Computed values

| Compound | System | Functional | Remark | ε(+1/0) − E_VBM, Si₀.₇₅Ge₀.₂₅ [eV] | Trap level (+1/0) below E_C of Si₀.₇₅Ge₀.₂₅ [eV] | (+1/0) charge transition level above the a-SiO₂ VBM [eV] | E_CBM(a-SiO₂) − ε(+1/0) [eV] |
|---|---|---|---|---|---|---|---|
| interstitial H at the interface between SiO₂ and Si₀.₇₅Ge₀.₂₅(110) strained to the Si lattice | 0.1 Å into the Si₀.₇₅Ge₀.₂₅ from interface 2, 2 Si neighbours at charge +1, 1 Si at charge -1 | DFT-HSE06 | one site in one model; a metastable level; its depth differs with its charge; this method missed its lab check | 0.66 | 0.23 | 4.53 | 2.94 |